DFT-r2SCAN gives Sr2BaGe3O9 in P-1 (temperature: 300) a LTC in the direction of easiest heat flow at 300 K from the phonon Boltzmann equation at the r2SCAN level of 1.86 W/(m·K), a mean κ_lat at 300 K with no phonon–isotope scattering (r2SCAN phonon BTE) of 1.63 W/(m·K), a τ_4ph⁻¹/τ_tot⁻¹ for heat-carrying modes (r2SCAN-BTE, T = 300 K) of 10.0 %, a phonon mean free path at which the normalized cumulative κ_L reaches 0.5 (BTE with r2SCAN, T = 300 K) of 21.7 nm, a r2SCAN phonon thermal conductivity in the a direction at 300 K from Boltzmann transport theory of 1.59 W/(m·K) and a BTE-calculated b-direction phonon thermal conductivity κ_ph at 300 K in r2SCAN of 1.64 W/(m·K).
phonons alone in PBEsol, at 300 K predicts that Al4RuMo2B2 in Cmmm has an electron MFP at 300 K of 9.6 nm.
r²SCAN+rVV10 predicts that La4O10 in C2/m (remark: without LO-TO splitting) has an ω_max(Γ) of 1164 cm⁻¹.
DFT-r2SCAN predicts that Bi3S4Cl in C2/m has a computed min. direct gap of 1.69 eV.
G0W0@r²SCAN predicts that Al12Cu12Sc5 in I-43m (start: r²SCAN) has a G0W0 quasiparticle lifetime of electrons 2 eV above the Fermi level of 6.3 fs, an electron λ_inel (2 eV, G₀W₀) of 1.2 nm, a G0W0 quasiparticle lifetime of holes 2 eV below the Fermi level of 8.0 fs, a hole λ_inel (2 eV, G₀W₀) of 1.8 nm and an electron λ_inel (5 eV, G₀W₀) of 0.3 nm.
r²SCAN+rVV10 gives PbTl6Br8 in R-3 a formation energy of -0.95 eV/atom.
DFT-HSE06 predicts that MgAs2Te2Se2 in R-3m has a computed band-gap energy of 1.05 eV.
DFT-r2SCAN predicts that SnY3LaSb3 in Pm-3m has a formation energy of -1.21 eV/atom.
DFT-r2SCAN gives NiFe2 in P-3m1 a calculated density of 8.23 g/cm^3, an energy above the lowest-energy combination of other phases of 81 meV per atom, a cohesive energy of the solid of 4.66 eV/atom and a N(E_F) of 0.98 per eV per atom.
DFT-r2SCAN gives Co9Fe3Si4 in Cmmm a net magnetization of 1.31 Bohr magnetons per atom.
r²SCAN+U gives the (10-14) surface of CaVO2 in R-3m a surface energy per unit area of 1.02 J/m^2.
isotropic Eliashberg theory in r²SCAN gives Na5B6C6 in P-31m (spin-orbit: if heavy) a superconducting critical temperature T_c from the isotropic Eliashberg equations of 51.1 K.
DFT-PBEsol predicts that Nb4Ta6O7 in P4/mmm has a formation energy of -1.70 eV/atom.
DFT-r2SCAN predicts that TlHf2C MAX phase has an rms Fermi velocity of 7.31 10⁵ m/s, a plasma frequency ω_p along a of 4.96 eV, a plasma frequency ω_p along b of 4.96 eV and an unscreened plasma frequency along c of 1.85 eV.
DFT-r2SCAN gives barium orthotitanate (Ba2TiO4) in Pnma a calculated density of 4.54 g/cm^3, an energy above the lowest-energy combination of other phases of 38 meV per atom and a cohesive energy of the solid of 6.12 eV/atom. As measured, Ba2TiO4 (P21/c) has a density of 5.3 g/cm³ (pycnometric).
strained cells' stresses (r²SCAN) gives schafarzikite-type MgSb2O4 (temperature: 900, bands: hse06, carriers: electrons, doping: 19) a P-wave modulus (AMSET input) of 90 GPa.